DFT results

RbBeP in C2/m
functional: r2SCAN + spin-orbit coupling
valence-band spin splitting Δ_v: 0.00 meV
coefficient α of the SOC-induced valence-band spin splitting: 0.00 eV Å
conduction-band spin splitting Δ_c: 0.00 meV
conduction band spin splitting parameter α_c: 0.00 eV Å

orthorhombic PrIn₂Cl₅ in Pnma, no. 62
functional: r2SCAN+rVV10
Pugh's ratio B/G: 2.26
v_l: 3.08 km/s
transverse acoustic velocity: 1.62 km/s
mean sound speed: 1.82 km/s
Debye temperature: 179 K
κ_L,min: 0.38 W m-1 K-1